According to HSE06 on r2SCAN geometries, Si on C's site at the C core of the basal 90° Shockley partial in silicon carbide (SiC) (P6$_3$mc, no. 186) (4H polytype, Burgers vector 1/3⟨1-100⟩, line along ⟨11-20⟩, glide plane (0001), core structure: glide set, with the single-period reconstruction, one defect per 12.3 Å of line) (remark: not checked against measurements) has a (+1/0) transition level above the bulk valence band maximum for the defect in bulk material of 0.29 eV. According to r2SCAN meta-GGA, P on Ga's site at the Ga core of the 90° Shockley partial in gallium arsenide (GaAs) (F-43m, no. 216) (Burgers vector 1/6⟨112⟩, line along ⟨110⟩, glide plane (111), core structure: glide set, with the double-period reconstruction, one defect per 16.0 Å of line) (remark: not checked against measurements; includes the potential of a charged line, which depends on the cell) has a (+2/+1) transition level above the bulk valence band maximum for the defect at the dislocation core of 0.59 eV and a (+1/0) transition level above the bulk valence band maximum for the defect at the dislocation core of 0.75 eV.